amorphous InGaZnO4 of low density (5.24 g/cm³), O atom (bonded to 2 In and 2 Zn; 1.77 Å from the defect) at interstitial H (charge +1; as a hydroxyl; nearest metals Zn at 2.4 Å, Zn at 2.4 Å, In at 2.7 Å, In at 2.7 Å and In at 2.7 Å) | HSE06 on r2SCAN geometries (remark: such values missed their lab check; a learned potential made the glass; the sign means little, as η is near 1) | C_Q(¹⁷O) 1.58 MHz